Q: What does r2SCAN+rVV10 give for C10H10N8Ni (P-1)?
A: The ⟨q_Bader⟩(Ni) is 1.24 e, the ⟨q_Bader⟩(C) is 0.20 e, the ⟨q_Bader⟩(N) is -0.51 e and the ⟨q_Bader⟩(H) is 0.08 e.